Q: What does r2SCAN give for Zr4Pt4PbGeSn2 (Cm)?
A: The Ge–neighbour distance averaged over the 4 closest atoms is 2.689 angstrom and the Pb–neighbour distance averaged over the 4 closest atoms is 2.809 angstrom.